Calculated properties

| Formula | Symmetry | Case | Theory | Calculated bandgap [eV] | experiment |
|---|---|---|---|---|---|
| rutile MgF2 | - | at 7.5 GPa | GW (G0W0 from PBE) | 11.93 | MgF2 (P42/mnm) at ambient pressure: band gap = 12.0 eV |
| AlGaIn2O6 | P-6m2, no. 187 | - | DFT-LDA | 1.79 | - |
| AuLiCl2 | R-3m, no. 166 | at 9 GPa | HSE06+SOC | 2.05 | - |
| SnGe3O8 | Cmmm | +2.4% uniaxial strain along [010] | GLLB-SC | 2.92 | - |